Simulation summary

We ran DFT (PBEsol) on CoFe [Pmm2] (-3% biaxial strain in the (001) plane) and found that its largest Co–ligand distance in the first coordination shell is 2.451 Å and its out-of-plane strain ε_⊥ for the (001) orientation is 2.165 %.
When Hf5Zr2N7 [C2/m] is calculated with DFT (PBE), the cell volume per atom is 12 A^3/atom.
When MoCSi [I4mm] is calculated with DFT (PBE), the density of states N(E) averaged over approximately E_F ± 0.2 eV is 0.506 states/eV per atom and the mean magnitude of the group velocity on the Fermi surface is 4.338 10⁵ m/s.
When AuAlCl4 [C2/m] (at 4 GPa) is calculated with GLLB-SC, the m_e* is 0.52 m_e.